Simulation summary

r²SCAN gives Hf2BC (Cmcm, #63) a ΔEf of -0.94 eV per atom.